DFT results

amorphous HfO2 with 6.7 OH per nm², tricarbonyl(cycloheptatriene)molybdenum adsorbed, 1.19 nm² cell; transition-state theory on optB88-vdW//r²SCAN+rVV10 (remark: not checked against measurements; one patch of a glass that a learned potential made); Arrhenius activation energy Ea,des for desorption of the intact molecule, T = 250 °C 1.18 eV; log10 of the rate constant for non-dissociative desorption in s⁻¹ at 150 °C 4.2; log10 of the rate constant for non-dissociative desorption in s⁻¹ at 250 °C 7.0; log10 of the rate constant for non-dissociative desorption in s⁻¹ at 350 °C 8.8; log10 of the rate constant for non-dissociative desorption in s⁻¹ at 450 °C 10.1
methylated amorphous SiO2 with 2.8 Si-CH3/nm² and 1.4 OH/nm² (model of SiOCH), bis(cyclopentadienyl)nickel adsorbed, 1.45 nm² cell; transition-state theory on HSE06-D3(BJ)//r²SCAN+rVV10 (remark: not checked against measurements; one patch of a glass that a learned potential made; the slab may have a lower form); Arrhenius activation energy Ea,des for desorption of the intact molecule, T = 250 °C 0.58 eV; log10 of the rate constant for non-dissociative desorption in s⁻¹ at 150 °C 9.5; log10 of the rate constant for non-dissociative desorption in s⁻¹ at 250 °C 10.8; log10 of the rate constant for non-dissociative desorption in s⁻¹ at 350 °C 11.7; log10 of the rate constant for non-dissociative desorption in s⁻¹ at 450 °C 12.3